| compound | symmetry | theory | theoretical density [g/cm³] | energy above the convex hull of competing phases [meV per atom] | E$_{coh}$ per atom [eV atom⁻¹] |
|---|---|---|---|---|---|
| In$_5$LiSe$_8$ | #212 | r2SCAN+rVV10 | 5.62 | 23 | 3.36 |